Computed values

BaZn4O5 in Amm2 / r2SCAN meta-GGA / volume per atom 13.1 A^3/atom
PIO4 in I-4, element: P / r2SCAN-L / change of ³¹P's mean shielding with volume -0.19 ppm per % / maximum ³¹P shielding span 55 ppm
TiFe2GaC2 in P63/mmc / r2SCAN meta-GGA / theoretical density 6.66 g cm⁻³ / crystal binding energy relative to isolated atoms 5.58 eV atom⁻¹ / Fermi-level density of states 0.324 per eV per atom
Ga2B in I4/mmm / r2SCAN meta-GGA / net magnetization 0.00 μB/atom
CuFe2O2F4 in P4_2nm / r2SCAN+U / B_0 142 GPa
Ni2Cr2Se5 in C2/m / r2SCAN+rVV10 / formation enthalpy -0.61 eV atom⁻¹
CsCl-type rubidium bromide / r2SCAN+rVV10 / formation enthalpy -1.99 eV atom⁻¹ [experiment: RbBr (Fm-3m): formation enthalpy = -389.2 kJ/mol (298 K)]
Ta5BN2 in R-3m, (0001)-oriented surface / r2SCAN meta-GGA / surface energy per unit area 2.33 J m⁻²